[r²SCAN+SOC] LaAg₉Zn₃ in P1̄, No. 2, Pb_Ag (10-fold site), 1 in every 18 substituted (remark: doubtful: it includes the strain energy of another functional's geometry): energy of substitution = 0.5 eV
[MACE-MPA-0 (machine-learned potential)] MgSiO₃ perovskite, As_O (4-fold site), 1 in every 24 substituted: energy of substitution = 10.8 eV
[LDA] 1T-HfTe2 in P-3m1, Pb substituting for Hf, 1 in 9 (remark: doubtful: it includes the strain energy of another functional's geometry): energy of substitution = 2.7 eV
[PBEsol] CuAu-ordered CuInS₂, Ru_In, 1 in every 8 substituted: energy of substitution = 2.1 eV
[LDA] ReSTe in I4̄m2, No. 119, Pt_Re, 1 in every 8 substituted (remark: doubtful: it includes the strain energy of another functional's geometry): energy of substitution = 1.3 eV
[r²SCAN+D3(BJ)-ATM] YInO₃ in P6₃cm, No. 185, C_O (site 3 of 4), 1 in every 18 substituted: energy of substitution = 8.7 eV
[MACE-MPA-0+D3(BJ) (machine-learned potential)] monoclinic In₂Ge₂O₇, Y_In, 1 in every 6 substituted: energy of substitution = -5.4 eV
[r2SCAN] MgHfZn11 in P-1, Cd substituting for Zn (site 5 of 7), 1 in 22: energy of substitution = 0.4 eV
[r2SCAN] Hf₂Ge in I4/mcm, No. 140, Cr_Hf, 1 in every 16 substituted (remark: doubtful): energy of substitution = 1.9 eV
[r2SCAN] PbSe₂ in I4/mcm, No. 140, Hf_Pb, 1 in every 8 substituted (remark: doubtful): energy of substitution = -0.9 eV
[PBEsol] Nb3Cr3C in Fd-3m, V substituting for Cr (6-fold site), 1 in 12: energy of substitution = -0.2 eV
[r2SCAN] α-MoB₂, Sc_Mo, 1 in every 8 substituted: energy of substitution = -3.1 eV
[BEEF-vdW] U2N2Te in I4/mmm, O substituting for N, 1 in 10 (remark: doubtful: it includes the strain energy of another functional's geometry): energy of substitution = -2.6 eV
[r2SCAN] DyCu₄In in F4̄3m, No. 216, Ag_In, 1 in every 4 substituted (remark: doubtful: the cells may be in different spin or electronic states, so their differences needn't come from the stated change): energy of substitution = -0.9 eV
[PET-MAD-S 1.6 (machine-learned potential)] Rh in Fm-3m, Zr substituting for Rh, 1 in 27: energy of substitution = -2.5 eV
[BEEF-vdW] Pd₄CuIn in C2/m, No. 12, Pt_Pd (next to 2 Cu, 3 In and 7 Pd), 1 in every 24 substituted (remark: doubtful: it includes the strain energy of another functional's geometry): energy of substitution = 0.1 eV
[r²SCAN+rVV10] MgGa₂Se₂Te₂ in P1, No. 1, Cu_Mg, 1 in every 5 substituted (remark: doubtful: it includes the strain energy of another functional's geometry): energy of substitution = 2.6 eV
[r2SCAN] Ba₂CuSi₂O₇ in P4̄2₁m, No. 113, N_O (site 1 of 3), 1 in every 28 substituted: energy of substitution = 5.1 eV
[MACE-MPA-0 (machine-learned potential)] PdAl2 in Fm-3m, Fe substituting for Pd, 1 in 16: energy of substitution = 1.7 eV
[PBEsol] ZrMnPt₂ in I4/mmm, No. 139, Al_Pt, 1 in every 16 substituted: energy of substitution = 0.6 eV
[HSE06] fluorite PuO₂, Cl_O, 1 in every 16 substituted (remark: doubtful: it includes the strain energy of another functional's geometry): energy of substitution = 2.1 eV
[HSE06] Cu₂GeS₃ in Cmc2₁, No. 36, Si_Ge, 1 in every 6 substituted: energy of substitution = -0.9 eV
[PBEsol] RuPtNi3Al5 in P4mm, Fe substituting for Al (site 2 of 5), 1 in 20: energy of substitution = 1.5 eV
[HSE06] Sr₂SnF₈ in C2/m, No. 12, Sb_Sn, 1 in every 4 substituted (remark: doubtful: two programs disagree under PBEsol): energy of substitution = 2.4 eV
[PET-OMat-S (machine-learned potential)] TaPd6Al in P4/mmm, Ag substituting for Pd (next to 4 Al and 8 Pd), 1 in 24: energy of substitution = 0.8 eV
[HSE06] In₂SnTe in I4̄2d, No. 122, Bi_Sn, 1 in every 8 substituted (remark: doubtful: it includes the strain energy of another functional's geometry): energy of substitution = 0.4 eV
[PBEsol] Na2TiGeO5 in P4/nmm, Sb substituting for Ge, 1 in 4: energy of substitution = 2.9 eV
[SevenNet-l3i5 (machine-learned potential)] DyNi2P2 in I4/mmm, Y substituting for Dy, 1 in 5: energy of substitution = 0.0 eV
[AM05] TeSe₃O in P1, No. 1, I_Se (site 4 of 6), 1 in every 18 substituted (remark: doubtful: it includes the strain energy of another functional's geometry): energy of substitution = 0.3 eV
[LDA] Si2Se, Bi substituting for Se in a sheet, 1 in 16 (remark: doubtful: it includes the strain energy of another functional's geometry): energy of substitution = 1.4 eV
[r2SCAN] V₃Al in P4/mmm, No. 123, Ti_V (9-fold site), 1 in every 24 substituted: energy of substitution = -0.1 eV
[HSE06] CoPd₃Ni₄ in C2/m, No. 12, Zn_Co, 1 in every 4 substituted (remark: doubtful: it includes the strain energy of another functional's geometry): energy of substitution = -0.9 eV